First-principles data

Ir4RhAl5 (P4/m) / DFT-r2SCAN / theoretical density: 12.51 g/cc / mean NN distance: 2.583 Å / lattice parameter a: 6.694 Å / lattice constant c: 2.982 Å / avg. NN distance at the Ir site (8 neighbors): 2.593 Å
Li2MgHgN2 (R3m) / DFT-r2SCAN / theoretical density: 6.316 g/cc / mean NN distance: 2.166 Å / lattice parameter a: 3.573 Å / lattice constant c: 19.03 Å / avg. NN distance at the Hg site (10 neighbors): 2.530 Å
CaWO4 (I41/a), +3% uniaxial strain along [001], other dimensions held / DFT-r2SCAN / strain-induced change in total energy: 4.546 meV per atom / uniaxial stress σ (positive in tension): 3.586 GPa
tetragonal Fe2Pd5Pt (I4/mmm) / PBEsol+DMFT / calculated energy band gap: 0.00 eV
YLuCo2 (Pm) / DFT-PBEsol / N(E) within ~0.4 eV of EF: 1.116 states/eV per atom / frequency of the highest optical mode at Γ in the computed cell: 272.3 cm-1 / ΔE_mix vs. Cmcm YCo and Cmcm LuCo: 2.664 meV per atom
tetragonal ordered BaZr0.5Ti0.5N2 (P4mm) / DFT-r2SCAN / lowest optical-branch frequency at the BZ center (negative for an imaginary mode): 79.28 cm-1
monoclinic HgMgSe4Te2Zn4 (Cm) / DFT-HSE06 / calculated energy band gap: 1.74 eV
BeCa3O4 (I-42m) / r2SCAN+D3(BJ) / static k value: 13.6